SnNi₆Cr [P4/mmm, #123], +2% uniaxial strain along [001]
functional: r2SCAN meta-GGA
magnetization M: 0.3 Bohr magnetons per atom